Computed values

At the HSE06 level, a near-interface V_O–Cl defect in the o-Hf0.5Zr0.5O2(100)/a-Al2O3 stack (0.0 Å into the amorphous Al2O3 from interface 1) (remark: one site in one model; this method missed its lab check) shows an isotropic Zr-91 hyperfine coupling constant of the atom with the largest spin density, charge state -2 of 51.6 MHz.